First-principles data

According to optB88-vdW//rev-vdW-DF2, the dissociation of SiCl₃OC(CH₃)(CHC(CH₃)(O))* into SiCl₂OC(CH₃)(CHC(CH₃)(O))* and Cl* on Ru/Si-terminated RuSi(110) (CsCl structure) (remark: not checked against measurements; a lower, chelated state may have been missed) has a reaction energy with each species adsorbed separately of -0.73 eV.

At the HISS level, N_O in a-In₂O₃ (site: O, original bonds: In 2.09/2.14/2.21/2.27 Å, Fermi level: CBM, reference states: ½N₂ and ½O₂) (remark: a learned potential made the glass; not checked against measurements, and a related check on crystals missed; a single hole may be bound too weakly; one site in one model) shows a formation energy in charge state 0 of 5.34 eV.

According to ωB97X-D3(BJ), the gas-phase formation of ZrClF₃ and SiH₂ClF from ZrF₄ and SiH₂Cl₂ via ligand exchange has a ΔS‡(298 K, 1 bar) relative to separated reactants on the singlet surface of -157.1 J/(mol K) and a zero-point energy of the singlet transition state relative to the separated reactants of 3.9 kJ mol⁻¹.

According to PBEsol ΔSCF on r²SCAN geometries, Agᵢ in β-trisilicon tetranitride (P6₃/m) (charge -1, atom: N with 3 Si at 1.72 to 1.83 Å, 4.3 Å from the defect) (remark: such values missed their lab check) has a ΔEB(N 1s) relative to the same site in the perfect lattice of -0.78 eV and a N 1s core-level shift with respect to the site-averaged pristine bulk value of -1.07 eV.

According to r²SCAN+rVV10, Mo(NtBu)2(NMe2)2 adsorbed on amorphous SiO2 with 4.1 OH per nm² (molecularly adsorbed at 0.34 per nm²) (remark: one small patch, and a learned potential made the glass; the surface is metastable, as it has a lower form; at best metastable, as a reacted form is lower in r2SCAN+rVV10) has an O-H(surf)···N hydrogen bond length (shortest, H···N) of 1.81 Å, a largest Δr(Mo–N) upon adsorption of 0.039 Å and a largest Δr(C–N) upon adsorption of 0.022 Å.

According to DFT (r2SCAN), the (100) scandium trialuminide surface (Pm-3m) (L12 structure, 16.3 Å slab, relaxed in the 1×1 cell, cut between atomic planes 2.04 Å apart, with Al and Sc outermost on one side and Al on the other) has a work function φ (on the side cut with Al and Sc outermost) of 3.69 eV and a work function φ (on the side cut with Al outermost) of 4.42 eV.

According to hybrid DFT (HSE06), Sn on Hf's site next to a vacancy of Hf in monoclinic HfO2 (P21/c) (in the lowest form on its migration path) (remark: a rival form or path lies close; not checked against measurements) has a lowest diagonal component of the elastic dipole tensor in its principal axes, for charge state -4 and a Fermi level at the valence band edge (positive if it swells the crystal) of 4.9 eV, a middle principal elastic dipole moment at charge -4, Fermi level at VBM (sign convention: positive expands the crystal) of 9.2 eV and a P1 in the -4 charge state for EF = Ev (elastic dipole principal values ordered P1 ≥ P2 ≥ P3, positive for dilatation of the crystal) of 24.1 eV.

At the PBE0-D3(BJ) level, the gas-phase reaction PEt3 → PHEt2 + C2H4 (remark: not checked against measurements) shows an enthalpy of reaction at 298 K of 128.6 kJ mol⁻¹ and an entropy change of the reaction at 298 K and 1 bar of 164 J/(mol K).